Computed values

## trigonal Ge₃S₄Se₂Sn₃ [No. 156]
PBEsol results
density: 5.359 g/cm³
mean distance to the nearest neighbour: 2.728 Å
lattice constant a: 3.945 Å
lattice constant c: 19.78 Å
mean distance from the Ge site to its 6 nearest neighbours: 2.731 Å

## hexagonal AlNi₂ [No. 189]
r2SCAN results
density: 7.035 g/cm³
mean distance to the nearest neighbour: 2.407 Å
lattice constant a: 6.726 Å
lattice constant c: 2.610 Å
mean distance from the Al site to its 9 nearest neighbours: 2.445 Å

## tetragonal N₃V₄ [No. 139]
r2SCAN results
density: 6.220 g/cm³
mean distance to the nearest neighbour: 2.006 Å
lattice constant a: 4.062 Å
lattice constant c: 7.956 Å
mean distance from the V site to its first shell of neighbours: 2.021 Å

## triclinic HfRh₂Ta [No. 2]
PBEsol results
density: 14.17 g/cm³
mean distance to the nearest neighbour: 2.639 Å
lattice constant a: 5.278 Å
lattice constant b: 5.301 Å
lattice constant c: 5.307 Å
mean distance from Ta to its 12 nearest neighbours: 2.934 Å